Calculated properties

Crystal	Space group	Case	Method	Remark	E(0/+) - E_VBM [eV]	E_CBM - E(0/+) [eV]
wurtzite ZnO	P6_3mc, No. 186	Co-for-Zn substitution (CoZn)	r2SCAN with HSE06 band edges	less sure for a partly filled d or f shell; the host's gap may be too narrow; this method missed its lab check	1.44	1.11